Task: estimate the HSE06 on r2SCAN geometries result for a Ga atom (neighbours O at 1.84, 1.85, 1.88 and 1.89 Å; nearest metal Zn at 2.98 Å; 3.36 Å from the defect) at interstitial H (charge +1; as a hydroxyl; nearest metals Zn at 2.3 Å, In at 2.7 Å, In at 2.7 Å, In at 2.8 Å and Zn at 3.0 Å) in amorphous InGaZnO4 quenched at 3 K/ps (remark: such values missed their lab check; a learned potential made the glass).
Answer: gallium-71 quadrupolar coupling C_Q -19.8 MHz and asymmetry ηQ of the quadrupole coupling tensor 0.47